Calculations on a neutral N monovacancy (site 5 of 5) in GaAl<sub>4</sub>N<sub>5</sub> (Cm) (50-atom host supercell) with GGA-PBEsol (remark: doubtful: the moment doesn't fit the electron count, so bands are partly filled on this k-mesh) yield a net spin magnetic moment per cell of 0.567 μB and a max. atomic spin moment m<sub>s</sub> of 0.024 μB. Calculations on a (010)-oriented TiNb<sub>2</sub>Mo<sub>3</sub> surface (Cmm2) (9.0 Å thin film) with HSE (remark: doubtful: it includes the strain energy of another functional's geometry) yield a surface formation energy of 2.70 J m⁻². With TPSS, we obtain for S substituting for O (site 4 of 4) in BaH2O7Br2 (C2/c) (1 in 14) a computed maximum bandgap in the neighbourhood of the Fermi energy of 3.159 eV and a computed ε(lowest unoccupied) − ε(highest occupied) of 3.159 eV. Calculations on SrYGa<sub>4</sub> (I-4m2) with r²SCAN+SOC yield a density of states N(E) averaged over approximately E<sub>F</sub> ± 0.2 eV of 0.523 states/eV per atom. Calculations on a Cl atom occupying a S lattice site in Pt<sub>2</sub>AgS<sub>4</sub> (I4<sub>1</sub>/amd) (1 of 16 replaced) with r²SCAN+rVV10+SOC (remark: doubtful: it includes the strain energy of another functional's geometry) yield a substitution energy E<sub>sub</sub> of -0.27 eV. With GGA-PBEsol, we obtain for a neutral Au monovacancy (12-fold site) in LaAu<sub>9</sub>Zn<sub>3</sub> (P-1) (26-atom host supercell) a density of states N(E) averaged over approximately E<sub>F</sub> ± 0.4 eV of 0.353 states/eV per atom. With r²SCAN, we obtain for neutral F in an interstitial position in Mg<sub>2</sub>VI<sub>6</sub> (P-31m) (relative to the pure elements, supercell of 27 atoms) (remark: doubtful: it includes the strain energy of another functional's geometry) an E<sub>f</sub> of -2.04 eV. Calculations on a sheet of TaTe<sub>2</sub> (R3m) (2 monolayers) with r²SCAN+D3(BJ) yield an E<sub>vac</sub> − E<sub>F</sub> of 5.05 eV. With r²SCAN, we obtain for LaC<sub>8</sub> (P6/mmm) a formation energy per atom of -0.18 eV/atom. With r²SCAN+rVV10, we obtain for a (001)-oriented Ni<sub>6</sub>Cu<sub>5</sub>Al surface (Immm) (5.3 Å thin film) a density of states N(E) averaged over approximately E<sub>F</sub> ± 0.2 eV of 1.018 states/eV per atom. With PET-OMat-S (machine-learned potential), we obtain for Ni<sub>6</sub>AuAg<sub>3</sub>In<sub>2</sub> (P3m1) a formation energy per atom of 0.07 eV/atom. Calculations on a (11-20)-oriented GaAlSe<sub>3</sub> surface (R3c) (12.9 Å thin film) with GGA-PBEsol (remark: doubtful: the cells may differ in a second way, such as a distortion that only some of them made, so their differences needn't come from the stated change) yield a surface formation energy of 0.39 J m⁻².